Simulation summary

formula & space group & functional & net magnetization [μ_B/atom] \\
\hline
Ba3MnS5 & I4/mcm & r2SCAN+rVV10 & 0.0 \\
Au₂IrTi₂ & No. 65 & r²SCAN & 0.0 \\
PdFeNi₂O₆ & No. 146 & r2SCAN+U & 0.2 \\
ZrYSb & No. 139 & r2SCAN+rVV10 & 0.1 \\
Mo₂EuTlO₈ & No. 60 & r²SCAN & 0.5 \\
Ti₂MnS₆ & No. 12 & r2SCAN+rVV10 & 0.0 \\
AlInPt₂Ti₂ & No. 187 & r²SCAN & 0.0 \\
CoRh2Pt & P4/mmm & r²SCAN & 0.9 \\
Ti₃LiS₆ & No. 164 & r2SCAN+rVV10 & 0.0 \\
V₃SnO₈ & No. 8 & r2SCAN+U & 0.2 \\
HgCeRbSe₃ & No. 63 & r2SCAN+rVV10 & 0.0 \\
Ce₄N₂Te₃ & No. 12 & r2SCAN+rVV10 & 0.0 \\
Al₃Ni₂Eu₂ & No. 12 & r²SCAN & 2.1 \\
Co4RhIr & F-43m & r²SCAN & 1.6 \\
PaHSeCl & No. 160 & r2SCAN+rVV10 & 0.2 \\
Sr3Cu2Fe2O5Se2 & I4/mmm & r²SCAN & 0.0 \\
PuZn₂Br₈ & No. 12 & r2SCAN+rVV10 & 0.0 \\
Y7Ga2Te2 & Imm2 & r²SCAN & 0.0 \\
Ba3NpTi2O9 & P-3m1 & r2SCAN+U & 0.0 \\
Sb₃Br₂F₁₆ & No. 15 & r2SCAN+rVV10 & 0.0 \\
NH₄CuPO₄·H₂O & No. 31 & r2SCAN+U+rVV10 & 0.1 \\
CrSeBr & No. 59 & r2SCAN+rVV10 & 1.0 \\
SrFeAlO4 & I-4 & r2SCAN+U & 0.0 \\
W₂NaO₂Br₆ & No. 44 & r2SCAN+U+rVV10 & 0.0 \\
Eu2SnS4 & Pbam & r²SCAN & 0.0 \\
Y2Mn2C3 & C2/m & r²SCAN & 0.0 \\
CoNa₂H₂F₈ & No. 12 & r2SCAN+U & 0.1 \\
Bi₂AuTi₆ & No. 189 & r²SCAN & 0.0 \\
PaBi₃Na₃Se₈ & No. 166 & r2SCAN+rVV10 & 0.0 \\
NpInNa₂Cl₈ & No. 2 & r2SCAN+rVV10 & 0.3 \\
MnCsSbS₃ & No. 63 & r2SCAN+rVV10 & 0.0 \\
Mn₅VP₆O₂₄ & No. 1 & r2SCAN+U & 0.1 \\